First-principles data

Crystal  Space group  Case  Method  Remark  Result
PdNiSi2  P4mm  -  PBEsol  -  density of states within about 0.2 eV of the Fermi level 0.286 states/eV per atom; mean Fermi velocity 6.380 10⁵ m/s
α-VSr2O4  I4/mmm  (001) in-plane biaxial strain of +1.5%  LAK  -  density of states within about 0.2 eV of the Fermi level 0.369 states/eV per atom; spin polarisation near the Fermi level 99.94 %; largest spin moment on one atom 1.008 μB
CuRu9Fe2  P4/mmm  (001) in-plane biaxial strain of -1.5%  PBEsol  -  strain normal to the (001) plane 1.461 %
AlGaFe4N2  P-6m2  -  HSE06  -  largest spin moment on one atom 0.359 μB
MgGe2  R-3m  -  WC  -  energy of formation -0.07 eV per atom
VNi5  C2/m  -  vdW-DF-cx  doubtful: it includes the strain energy of another functional's geometry  energy of formation -0.19 eV per atom
Cu2EuBaSe2F2  P4mm  +2% biaxial (001) strain at constant perpendicular cell length  r²SCAN  -  calculated band gap 0.30 eV
RhSnS  P21/c  -  r²SCAN  -  lattice constant a 6.236 Å; lattice constant b 6.210 Å; lattice constant c 6.265 Å; density 7.484 g/cm³; mean distance to the nearest neighbour 2.432 Å; β of the conventional cell 111.9 °